formula & case & theory & Wiberg bond order from Ba to the ligand's OH & lowest Ba–OH2 Wiberg bond index & highest WBI among the Ba–H2O bonds \\
\hline
aqueous [Ba(HO2)(H2O)8]⁺ & capped square antiprismatic, singlet, ligand bound by 1 OH, protonated at coordinated O; ligand, in any protonation state: peroxide & ωB97M-V/SMD//B3LYP-D4 with no outer waters & 0.04 & 0.03 & 0.04 \\